Simulation summary

orthorhombic nickel monosilicide (space group Pnma), MnP prototype, b < a < c setting, isotropic in-plane tensile strain in (001), perpendicular direction free to relax | DFT-r2SCAN | out-of-plane strain at 0.8% biaxial strain -0.7 % | out-of-plane strain at 2% biaxial strain -1.9 % | out-of-plane strain at 4% biaxial strain -4.0 % | out-of-plane strain at 6% biaxial strain -6.6 % | out-of-plane strain at 8% biaxial strain -9.4 % | out-of-plane strain at 9% biaxial strain -10.6 %
cubic magnesia (space group Fm$\bar{3}$m), under (111)[1$\bar{1}$0] shear, all other stress components relaxed | DFT-r2SCAN | strain perpendicular to the slip plane at a shear strain of 1.4% 0.0 % | strain perpendicular to the slip plane at a shear strain of 3.5% 0.1 % | strain perpendicular to the slip plane at a shear strain of 7% 0.4 % | strain perpendicular to the slip plane at a shear strain of 10.5% 0.9 % | strain perpendicular to the slip plane at a shear strain of 14% 1.6 %
SiC (space group P63mc), 4H polytype, in shear on (11-22) along [11-2-3], other stresses relaxed | DFT-r2SCAN | strain perpendicular to the slip plane at a shear strain of 1.4% -0.1 % | strain perpendicular to the slip plane at a shear strain of 3.5% -0.2 % | strain perpendicular to the slip plane at a shear strain of 7% -0.4 % | strain perpendicular to the slip plane at a shear strain of 10.5% -0.5 % | strain perpendicular to the slip plane at a shear strain of 14% -0.4 % | strain perpendicular to the slip plane at a shear strain of 17.5% -0.3 %
cubic rhodium aluminide (space group Pm$\bar{3}$m), under (112)[$\bar{1}$$\bar{1}$1] shear, all other stress components relaxed | DFT-r2SCAN | strain perpendicular to the slip plane at a shear strain of 21% 3.7 % | strain perpendicular to the slip plane at a shear strain of 24.5% 4.1 % | strain perpendicular to the slip plane at a shear strain of 28% 4.4 % | strain perpendicular to the slip plane at a shear strain of 31.5% 4.5 % | strain perpendicular to the slip plane at a shear strain of 35% 4.4 % | strain perpendicular to the slip plane at a shear strain of 38.5% 4.3 %
silicon (space group Fd$\bar{3}$m), ordered As-for-Si substitution (1 per 32 Si sites), neutral Si$_{31}$As supercell, space group I$\bar{4}$3m, (111)[11$\bar{2}$] shear, all other stress components relaxed | DFT-r2SCAN | strain perpendicular to the slip plane at a shear strain of 42% -1.7 % | strain perpendicular to the slip plane at a shear strain of 45.5% -2.2 %
cubic titanium mononitride (space group Fm$\bar{3}$m), under (001)[110] shear, all other stress components relaxed | DFT-r2SCAN | strain perpendicular to the slip plane at a shear strain of 1.4% 0.0 % | strain perpendicular to the slip plane at a shear strain of 3.5% 0.0 % | strain perpendicular to the slip plane at a shear strain of 7% 0.1 % | strain perpendicular to the slip plane at a shear strain of 10.5% 0.3 % | strain perpendicular to the slip plane at a shear strain of 14% 0.6 % | strain perpendicular to the slip plane at a shear strain of 17.5% 1.2 %
cubic carbon (space group Fd$\bar{3}$m), stretched equally in all directions within (110), thickness unconstrained | DFT-r2SCAN | out-of-plane strain at 0.8% biaxial strain -0.1 % | out-of-plane strain at 2% biaxial strain -0.2 % | out-of-plane strain at 4% biaxial strain -0.4 % | out-of-plane strain at 6% biaxial strain -0.5 % | out-of-plane strain at 8% biaxial strain -0.6 % | out-of-plane strain at 10% biaxial strain -0.7 %
AlN (space group P63mc), ordered alloy with Sn on 1 of 8 Al sites, wurtzite structure, neutral Al7SnN8 cell of symmetry P3m1, in shear on (10-10) along [-12-10], other stresses relaxed | DFT-r2SCAN (remark: run without spin, though a magnetic state lies lower at the highest stress) | strain perpendicular to the slip plane at a shear strain of 17.5% 2.3 % | strain perpendicular to the slip plane at a shear strain of 21% 3.0 % | strain perpendicular to the slip plane at a shear strain of 24.5% 3.6 % | strain perpendicular to the slip plane at a shear strain of 26.2% 3.9 % | strain perpendicular to the slip plane at a shear strain of 28% 4.1 %
cubic nickel monoaluminide (space group Pm$\bar{3}$m), under (110)[1$\bar{1}$1] shear, all other stress components relaxed | DFT-r2SCAN | strain perpendicular to the slip plane at a shear strain of 21% 2.4 % | strain perpendicular to the slip plane at a shear strain of 24.5% 2.9 % | strain perpendicular to the slip plane at a shear strain of 28% 3.4 % | strain perpendicular to the slip plane at a shear strain of 28.9% 3.5 % | strain perpendicular to the slip plane at a shear strain of 29.8% 3.6 % | strain perpendicular to the slip plane at a shear strain of 31.5% 3.8 %
cubic ruthenium aluminide (space group Pm$\bar{3}$m), under (112)[11$\bar{1}$] shear, all other stress components relaxed | DFT-r2SCAN (remark: run without spin, though a magnetic state lies lower at the highest stress) | strain perpendicular to the slip plane at a shear strain of 1.4% -0.1 % | strain perpendicular to the slip plane at a shear strain of 3.5% -0.2 % | strain perpendicular to the slip plane at a shear strain of 7% -0.2 % | strain perpendicular to the slip plane at a shear strain of 10.5% 0.1 % | strain perpendicular to the slip plane at a shear strain of 14% 0.7 % | strain perpendicular to the slip plane at a shear strain of 17.5% 1.7 %
cubic gallium(III) arsenide (space group F$\bar{4}$3m), under (001)[100] shear, all other stress components relaxed | DFT-r2SCAN | strain perpendicular to the slip plane at a shear strain of 35% 4.3 %
cubic aluminum arsenide (space group F$\bar{4}$3m), under (111)[11$\bar{2}$] shear, all other stress components relaxed | DFT-r2SCAN | strain perpendicular to the slip plane at a shear strain of 21% -0.3 % | strain perpendicular to the slip plane at a shear strain of 24.5% -0.5 % | strain perpendicular to the slip plane at a shear strain of 28% -0.8 % | strain perpendicular to the slip plane at a shear strain of 31.5% -1.1 % | strain perpendicular to the slip plane at a shear strain of 35% -1.5 % | strain perpendicular to the slip plane at a shear strain of 38.5% -2.0 %
monoclinic gallia (space group C2/m), β-Ga2O3-type structure, b < c < a, β = 104°, equibiaxial tensile strain in the (010) plane, relaxed along the plane normal | DFT-r2SCAN (remark: past the first instability in r2SCAN) | out-of-plane strain at 14% biaxial strain -3.8 % | out-of-plane strain at 16% biaxial strain -3.7 %
GaN (space group P63mc), wurtzite structure, in shear on (11-22) along [-1-123], other stresses relaxed | DFT-r2SCAN | strain perpendicular to the slip plane at a shear strain of 1.4% 0.1 % | strain perpendicular to the slip plane at a shear strain of 3.5% 0.3 % | strain perpendicular to the slip plane at a shear strain of 7% 0.7 % | strain perpendicular to the slip plane at a shear strain of 10.5% 1.3 % | strain perpendicular to the slip plane at a shear strain of 14% 2.0 % | strain perpendicular to the slip plane at a shear strain of 17.5% 2.7 %
cubic metallic rhodium (space group Fm$\bar{3}$m), [11$\bar{2}$] shear on (111) at fixed hydrostatic p = 4 GPa, other σ$_{ij}$ relaxed, σ and ε taken with respect to the unsheared state at p | DFT-r2SCAN | strain perpendicular to the slip plane at a shear strain of 17.5% 2.2 %
cubic cobalt disilicide (space group Fm$\bar{3}$m), fluorite-type structure, under a constant hydrostatic pressure of 8 GPa, in shear on (001) along [110], other stresses relaxed, stress and strain counted from the hydrostatic state | DFT-r2SCAN (remark: past the first instability in r2SCAN) | strain perpendicular to the slip plane at a shear strain of 28% -2.0 % | strain perpendicular to the slip plane at a shear strain of 31.5% -1.5 % | strain perpendicular to the slip plane at a shear strain of 35% -0.8 % | strain perpendicular to the slip plane at a shear strain of 38.5% -0.4 % | strain perpendicular to the slip plane at a shear strain of 42% -0.5 %
cubic tungsten (space group Im$\bar{3}$m), [$\bar{1}$$\bar{1}$1] shear on (112) at fixed hydrostatic p = 4 GPa, other σ$_{ij}$ relaxed, σ and ε taken with respect to the unsheared state at p | DFT-r2SCAN | strain perpendicular to the slip plane at a shear strain of 1.4% 0.0 % | strain perpendicular to the slip plane at a shear strain of 3.5% 0.0 % | strain perpendicular to the slip plane at a shear strain of 7% 0.2 % | strain perpendicular to the slip plane at a shear strain of 10.5% 0.5 % | strain perpendicular to the slip plane at a shear strain of 14% 0.9 % | strain perpendicular to the slip plane at a shear strain of 17.5% 1.5 %
Mo (space group Im-3m), in shear on (110) along [1-11], other stresses relaxed | DFT-r2SCAN | strain perpendicular to the slip plane at a shear strain of 1.4% 0.0 % | strain perpendicular to the slip plane at a shear strain of 3.5% 0.1 % | strain perpendicular to the slip plane at a shear strain of 7% 0.5 % | strain perpendicular to the slip plane at a shear strain of 10.5% 1.1 % | strain perpendicular to the slip plane at a shear strain of 14% 1.8 % | strain perpendicular to the slip plane at a shear strain of 17.5% 2.6 %
cubic tantalum metal (space group Im$\bar{3}$m), stretched equally in all directions within (110), thickness unconstrained | DFT-r2SCAN | out-of-plane strain at 0.8% biaxial strain -0.9 % | out-of-plane strain at 2% biaxial strain -2.1 % | out-of-plane strain at 4% biaxial strain -4.6 % | out-of-plane strain at 6% biaxial strain -7.1 %
tetragonal tungsten disilicide (space group I4/mmm), C11b structure, (110)[1$\bar{1}$1] shear, all other stress components relaxed | DFT-r2SCAN | strain perpendicular to the slip plane at a shear strain of 21% 3.1 % | strain perpendicular to the slip plane at a shear strain of 24.5% 4.0 % | strain perpendicular to the slip plane at a shear strain of 28% 4.9 %
MoSi2 (space group I4/mmm), C11b structure, in shear on (001) along [110], other stresses relaxed | DFT-r2SCAN | strain perpendicular to the slip plane at a shear strain of 1.4% 0.0 % | strain perpendicular to the slip plane at a shear strain of 3.5% 0.0 % | strain perpendicular to the slip plane at a shear strain of 7% 0.1 % | strain perpendicular to the slip plane at a shear strain of 10.5% 0.4 % | strain perpendicular to the slip plane at a shear strain of 14% 0.7 % | strain perpendicular to the slip plane at a shear strain of 17.5% 1.3 %
cubic platinum (space group Fm$\bar{3}$m), under (111)[1$\bar{1}$0] shear, all other stress components relaxed | DFT-r2SCAN (remark: a lower, probably false magnetic state was set aside) | strain perpendicular to the slip plane at a shear strain of 7% 1.6 %
cubic copper (space group Fm$\bar{3}$m), under (110)[001] shear, all other stress components relaxed | DFT-r2SCAN | strain perpendicular to the slip plane at a shear strain of 1.4% 0.0 % | strain perpendicular to the slip plane at a shear strain of 3.5% 0.0 % | strain perpendicular to the slip plane at a shear strain of 7% -0.1 % | strain perpendicular to the slip plane at a shear strain of 10.5% -0.2 % | strain perpendicular to the slip plane at a shear strain of 14% -0.4 % | strain perpendicular to the slip plane at a shear strain of 17.5% -0.7 %
cubic germanium (space group Fd$\bar{3}$m), stretched equally in all directions within (110), thickness unconstrained | DFT-r2SCAN | out-of-plane strain at 12% biaxial strain -3.3 % | out-of-plane strain at 14% biaxial strain -3.6 % | out-of-plane strain at 16% biaxial strain -4.6 % | out-of-plane strain at 18% biaxial strain -5.8 %